Computed values

[HSEsol] Mg2LaZnP3 (P63/mmc): calculated band gap = 1.1 eV
[PBEsol] In2Te (Fmm2), +5.4% shear strain between [100] and [010]: calculated band gap = 0.0 eV